First-principles data

The (11-20) facet of hafnium titanium nitride HfTiN (space group P3m1) (6.2 Å slab) was studied in SOGGA, where its near-Fermi-level density of states (DOS, window half-width ≈ 0.2 eV) equals 0.800 states/eV per atom.
Within PBEsol, SmRuGe (space group P4/nmm) is found to have a near-Fermi-level density of states (DOS, window half-width ≈ 0.2 eV) of 3.751 states/eV per atom, a spin polarization near the Fermi level of 91.91 % and a largest atomic spin magnetic moment of 5.630 μB.
The (100) surface of ScHf2Si2 (space group P4/mbm) (14.0 Å film) was studied in r²SCAN, where its near-Fermi-level density of states (DOS, window half-width ≈ 0.2 eV) equals 0.998 states/eV per atom.
The (101) facet of Ir₂AuZn₃ intermetallic (space group P4/mmm) (11.6 Å slab) was studied in optPBE-vdW, where its near-Fermi-level density of states (DOS, window half-width ≈ 0.2 eV) equals 0.449 states/eV per atom.
Within HSE06, a thin (10-10)-oriented layer of iron germanide Fe₂Ge (~11 Å thick, outermost Fe replaced by Ni) is found to have a near-Fermi-level density of states (DOS, window half-width ≈ 0.2 eV) of 0.304 states/eV per atom, a spin polarization near the Fermi level of 12.96 % and a largest atomic spin magnetic moment of 3.117 μB.
Within r2SCAN+SOC, the (100) surface of MgAuZn2 (space group I-4m2) (6.1 Å film) (remark: doubtful) is found to have a near-Fermi-level density of states (DOS, window half-width ≈ 0.2 eV) of 0.377 states/eV per atom.
Within PBEsol, the barium strontium bismuth fluoride BaSrBiF₂ (space group I4mm) is found to have a near-Fermi-level density of states (DOS, window half-width ≈ 0.2 eV) of 0.165 states/eV per atom.
The (110) facet of Ti₃Ni₂ intermetallic (space group P4/mmm) (6.3 Å slab) was studied in PBEsol (remark: doubtful), where its near-Fermi-level density of states (DOS, window half-width ≈ 0.2 eV) equals 1.377 states/eV per atom.